{"compound": "Ag2SiTe2Se", "space_group": "Cmc21", "method": "HSE06+D3", "calculated least direct gap [eV]": 1.62, "density [g/cm³]": 5.94, "energy above competing phases [meV/atom]": 78}
{"compound": "Pb3GeO5", "space_group": "P21", "method": "HSE06", "calculated least direct gap [eV]": 3.34}
{"compound": "Cu2MgGeSe4", "space_group": "I-42m", "method": "HSE06", "calculated least direct gap [eV]": 1.25}
{"compound": "kesterite-type Cu2ZnGeTe4", "method": "HSE06+D3", "calculated least direct gap [eV]": 0.96, "density [g/cm³]": 6.18, "energy above competing phases [meV/atom]": -5, "experiment": "Cu2ZnGeTe4 (stannite, I-42m): density = 6.067 g/cm³ (300 K, X-ray)"}
{"compound": "Cu2GeO3", "space_group": "Cmc21", "method": "HSE06", "calculated least direct gap [eV]": 2.10}
{"compound": "LiCuO", "space_group": "I4/mmm", "method": "HSE06", "calculated least direct gap [eV]": 2.99}
{"compound": "ZrSiO4", "space_group": "I41/amd", "method": "r2SCAN", "calculated least direct gap [eV]": 5.44}
{"compound": "CuBe2AlTe4", "space_group": "I-42m", "method": "HSE06+D3", "calculated least direct gap [eV]": 2.38, "density [g/cm³]": 5.42, "energy above competing phases [meV/atom]": 21}
{"compound": "X1-La2SiO5", "method": "HSE06", "calculated least direct gap [eV]": 6.27, "calculated band gap with spin-orbit coupling [eV]": 6.20, "density [g/cm³]": 5.45, "energy above competing phases [meV/atom]": -35, "experiment": "optical gap = 4.94 eV (undoped, indirect-allowed Tauc plot, diffuse reflectance)"}
{"compound": "Cu2CdGeTe3S", "space_group": "Cm", "method": "HSE06", "calculated least direct gap [eV]": 0.84, "calculated band gap with spin-orbit coupling [eV]": 0.72, "density [g/cm³]": 5.70, "energy above competing phases [meV/atom]": 24}
{"compound": "Rb2CoCl5", "space_group": "P4/mmm", "method": "r2SCAN+U", "calculated least direct gap [eV]": 0.71, "calculated band gap with spin-orbit coupling [eV]": 0.71}
{"compound": "ordered TeBr0.5Cl0.5", "space_group": "C2/m", "method": "HSE06", "calculated least direct gap [eV]": 1.51}
{"compound": "LuZnGaO4", "space_group": "R3m", "method": "r2SCANh", "calculated least direct gap [eV]": 3.78, "calculated band gap with spin-orbit coupling [eV]": 3.74, "density [g/cm³]": 7.46, "energy above competing phases [meV/atom]": 40}
{"compound": "Zn3BeSe4", "space_group": "R3m", "method": "HSE06", "calculated least direct gap [eV]": 2.83}
{"compound": "LuMoO4", "space_group": "P-1", "method": "HSE06", "calculated least direct gap [eV]": 2.04}
{"compound": "ordered Mg0.5Zn0.5S", "space_group": "I-42d", "method": "HSE06", "calculated least direct gap [eV]": 3.89, "density [g/cm³]": 2.99, "energy above competing phases [meV/atom]": 19}
{"compound": "pyrite-type CdO2", "method": "PBE0", "calculated least direct gap [eV]": 3.85, "density [g/cm³]": 6.39, "energy above competing phases [meV/atom]": 177}
{"compound": "Mg2CdS3", "space_group": "Cc", "method": "HSE06", "calculated least direct gap [eV]": 3.63}
{"compound": "CuZn2GaTe4", "space_group": "I-42m", "method": "r2SCAN+rVV10", "calculated least direct gap [eV]": 1.18}
{"compound": "cubic spinel CdIn2O4", "method": "HSE06", "calculated least direct gap [eV]": 2.61}
{"compound": "NaSrInWO6", "space_group": "F-43m", "method": "HSE06", "calculated least direct gap [eV]": 4.72, "calculated band gap with spin-orbit coupling [eV]": 4.64, "density [g/cm³]": 6.46, "energy above competing phases [meV/atom]": 83}
{"compound": "InSbSe", "space_group": "Pnma", "method": "HSE06", "calculated least direct gap [eV]": 1.49}
{"compound": "Hg2NiTeO6", "space_group": "R-3", "method": "r2SCAN+U", "calculated least direct gap [eV]": 0.83}
{"compound": "HfVO4", "space_group": "P2/c", "method": "HSE06", "calculated least direct gap [eV]": 2.94, "calculated band gap with spin-orbit coupling [eV]": 2.78}